DFT results

LuZrSbO6 [P312]; PBEsol+SOC; electron effective mass m* 0.45 m_0
MgNa2SnS4 [P-42m]; SOGGA; electron effective mass m* 0.30 m_0
sodium indium hafnium fluoride (NaInHfF6) [No. 149], (10-10) plane strained biaxially by +1%; DFT-HSE06 (remark: doubtful); electron effective mass m* 0.73 m_0
cobalt indium sulfide (CoIn2S4) [No. 82]; vdW-DF2; electron effective mass m* 0.97 m_0
C8H8Br4 [No. 14]; HSEsol+SOC (remark: doubtful); electron effective mass m* 2.07 m_0
ZnAs2Te [No. 160]; DFT (LDA); electron effective mass m* 0.19 m_0
ordered PbMgS0.5Se1.5 [No. 99], +3% biaxial strain parallel to (110), zero out-of-plane strain; SG4; electron effective mass m* 0.53 m_0
Ca3In2O5Se [No. 123]; DFT-PBEsol; electron effective mass m* 0.20 m_0
MgZnO2 [P3m1], +1.5% uniaxial strain along [11-20]; LDA+U; electron effective mass m* 0.28 m_0
SeOH2 [No. 29], external pressure of 6 GPa; r²SCAN+D3(BJ); electron effective mass m* 0.33 m_0
SbOBr [No. 129], +4.5% biaxial strain parallel to (001), zero out-of-plane strain; OFR2; electron effective mass m* 0.34 m_0
LiLa2AuO2S2 [No. 115]; DFT-PBEsol; electron effective mass m* 0.33 m_0
NaBaAgSnS4 [No. 82]; DFT-HSE06; electron effective mass m* 0.30 m_0
LiSbO3 [R-3c]; mBEEF; electron effective mass m* 0.53 m_0
C16H11ClO [No. 1], +0.75% [010] uniaxial strain; rVV10 (remark: doubtful); electron effective mass m* 6.37 m_0
MoSeTe [Cm], -1.5% biaxial strain in the (100) plane, other dimensions held; rev-vdW-DF2 (remark: doubtful); electron effective mass m* 0.50 m_0
barium zirconium tin oxide (BaZrSn2O7) [No. 5]; mBJ; electron effective mass m* 0.63 m_0
NiWO4 [P2/c]; DFT-PBEsol; electron effective mass m* 0.84 m_0
CO2 phase III; mTASK; electron effective mass m* 2.08 m_0
4H-GaSe, [11-20]–[0001] shear strain: +3.6%; r²SCAN+D3(BJ); electron effective mass m* 0.14 m_0 [experimental value: unstrained GaSe (phase not stated): electron mass = 1.6 m_e (along c, indirect-gap conduction band minimum)]
ScGeNO2 [I212121]; DFT-r2SCAN; electron effective mass m* 0.53 m_0
magnesium gallium selenide (MgGa2Se4) [No. 111], cell parameters taken from MgIn2Se4; MS-B86bl; electron effective mass m* 0.17 m_0
ordered BaI1.5Br0.5 [No. 164]; GLLB-SC; electron effective mass m* 0.40 m_0
ordered HfSSe0.5Te0.5 [No. 6]; DFT-HSE06 (remark: doubtful); electron effective mass m* 1.03 m_0